First-principles data

| crystal | case | theory | remark | isotropic component of the aluminum-27 hyperfine interaction [MHz] | b(²⁷Al) = (A∥ − A_iso)/2 [MHz] |
|---|---|---|---|---|---|
| alpha-aluminum oxide | defect pair of a substitutional Y impurity at the Al site and a substitutional Ge impurity at the Al site, charge 0, spin 1/2, about C3 symmetry, nucleus: Al with 6 O at 1.84 to 1.99 Å, 3.49 Å from the atom with the most spin, mean of 3 alike | DD-PBE0 on HSE06 geometries | this charge is never the stable one; the isotropic part lacks core polarization | 3.82 | 0.75 |
| aluminum nitride (AlN) | defect pair of a substitutional Zr impurity at the Al site and a substitutional Y impurity at the Al site, charge 0, spin 1/2, about Cs symmetry, nucleus: Al with 4 N at 1.82 to 1.91 Å, 3.29 Å from the atom with the most spin, mean of 2 alike | DD-PBE0 on HSE06 geometries | the isotropic part lacks core polarization | 3.79 | 0.94 |